Simulation summary

beta-Si3N4 (space group P63/m), B on Si's site next to C on N's site, charge +2, C1 symmetry, local vibrational mode: the 2nd highest of 3 by PBEsol at r²SCAN's lattice -> ν_harm 1193 1/cm
InGaZnO4 (space group P2/m), Ga on Zn's site next to Zn on Ga's site, Ga and Zn ordered in rows, charge 0, atom: O with 3 Ga at 1.92 to 1.94 Å and 1 Zn at 2.45 Å, 1.9 Å from the defect by r²SCAN ΔSCF (remark: such values missed their lab check) -> O 1s XPS chemical shift vs. the equivalent site in the defect-free crystal 0.39 eV, O 1s XPS chemical shift vs. the mean of all oxygen sites in the defect-free crystal 0.65 eV, initial-state O 1s binding-energy shift with respect to the corresponding site in the pristine crystal 0.37 eV, final-state contribution to the O 1s core-level shift relative to the same site in the perfect crystal 0.02 eV
NH3 adsorbed on TiN(111), with a full layer of NH in the places of the next N, coverage 1.08 per nm², intact by r²SCAN+rVV10 (remark: an idealized termination) -> net Bader charge of the adsorbate -0.01 e, adsorbate-induced work-function shift, Δφ 0.09 eV
intermediate in the aqueous cleavage of the Si-Si bond of Si(OH)3-SiH3 (a cluster model of silicon) by water (helped by HF), 3 further explicit waters, etchant at 1 mol/L, associative path; at this point: adduct by ωB97M-V/SMD//B3LYP-D4 -> Wiberg bond order between the central Si and the leaving Si 0.89, intrinsic atomic orbital partial charge on the central silicon atom 1.52 e, IAO charge on the leaving Si 0.28 e
gas-phase dissociation YCl3(SMe2)⁺ → YCl3⁺ + Me2S by ωB97M-V//ωB97X-D3(BJ) (remark: not checked against measurements) -> ΔE_diss(0 K) 2.53 eV
free pair of neutral sodium and tellurium atoms, lowest-energy electronic solution found, vs. two non-interacting atoms by scalar-relativistic CCSD(T) (remark: not checked against measurements) -> interaction energy at a separation of 1.3 Å 28.02 eV, interaction energy at a separation of 1.4 Å 19.29 eV, interaction energy at a separation of 1.5 Å 13.38 eV, interaction energy at a separation of 1.6 Å 9.220 eV, interaction energy at a separation of 1.8 Å 3.956 eV, interaction energy at a separation of 2 Å 1.091 eV
gallium arsenide (GaAs), Ba on the Ga site by DFT-r2SCAN -> barium Bader net charge at a total defect charge of +1 1.27 e, barium Bader net charge at a total defect charge of 0 1.25 e, barium Bader net charge at a total defect charge of -1 1.24 e
wurtzite GaN (space group P63mc), Na on Ga's site, charge -2, no free-carrier scattering, 1e20 defects/cm³ by r²SCAN + T-matrix and Boltzmann transport (remark: this method missed its lab check on dopants that give free carriers; the defect's scattering is probably a little low) -> κ_lat perpendicular to c at 300 K 134 W m⁻¹ K⁻¹, lattice thermal conductivity along the c axis at 300 K 129 W m⁻¹ K⁻¹